First-principles data

formula; space group; case; functional; result
Sc4In2CN; P-3m1; -; HSE06; density of states within about 0.2 eV of the Fermi level 0.325 states/eV per atom
Zn3SnSeTe3; P4/mmm; -; SCAN; density of states within about 0.2 eV of the Fermi level 0.213 states/eV per atom
tetragonal Rb2Cd2H4ClF; #139; -; SG4; density of states within about 0.2 eV of the Fermi level 0.070 states/eV per atom
Zn2Cu; P4/nmm; on the lattice of Ag2Cu; r2SCAN; density of states within about 0.2 eV of the Fermi level 0.289 states/eV per atom
monoclinic Ga2Al2N3Sb; #8; -; PBEsol; density of states within about 0.2 eV of the Fermi level 0.198 states/eV per atom
cubic HfCuSn intermetallic; #216; -; HISS+SOC; "density of states within about 0.2 eV of the Fermi level 0.388 states/eV per atom; mean Fermi velocity 7.199 10⁵ m/s"
trigonal strontium lanthanum gold phosphide SrLaAu2P2; #164; -1.2% uniaxial deformation along [11-20]; r²SCAN-L; density of states within about 0.2 eV of the Fermi level 0.362 states/eV per atom
hexagonal lanthanum lithium zinc silicide La2LiZnSi2; #187; with the lattice vectors of La2CuZnSi2; r2SCAN; "density of states within about 0.2 eV of the Fermi level 0.627 states/eV per atom; Drude plasma energy (mean over directions) 2.589 eV; Drude plasma energy (in the basal plane) 2.820 eV; Drude plasma energy (along c) 2.051 eV; resistivity times mean free path, ρλ (mean over directions) 23.84 10⁻¹⁶ Ω m²; resistivity times mean free path, ρλ (in the basal plane) 20.40 10⁻¹⁶ Ω m²"
tetragonal Ag3Pd intermetallic; #139; -; PBEsol; "density of states within about 0.2 eV of the Fermi level 0.289 states/eV per atom; mean Fermi velocity 10.24 10⁵ m/s"
FeMn3B2; Fmm2; -; r2SCAN; density of states within about 0.2 eV of the Fermi level 0.933 states/eV per atom
tetragonal VW intermetallic; #129; -; r2SCAN; "density of states within about 0.2 eV of the Fermi level 0.864 states/eV per atom; mean Fermi velocity 5.012 10⁵ m/s; Drude plasma energy (mean over directions) 7.196 eV; Drude plasma energy (in the basal plane) 7.177 eV; Drude plasma energy (along c) 7.232 eV; resistivity times mean free path, ρλ (mean over directions) 5.960 10⁻¹⁶ Ω m²"
NbMo; Imma; -; r2SCAN; "density of states within about 0.2 eV of the Fermi level 0.582 states/eV per atom; mean Fermi velocity 6.793 10⁵ m/s; Drude plasma energy (mean over directions) 7.219 eV; resistivity times mean free path, ρλ (mean over directions) 7.938 10⁻¹⁶ Ω m²"